- orthorhombic Sr3Li4Sb4 (space group #71): r²SCAN+rVV10 bulk modulus 38 GPa
- monoclinic Mg2Ag2SeO6 (space group #12): r²SCAN bulk modulus 86 GPa
- Y2OS2 (space group P21/c): r²SCAN bulk modulus 96 GPa
- monoclinic WGdO4Cl (space group #12): r²SCAN bulk modulus 74 GPa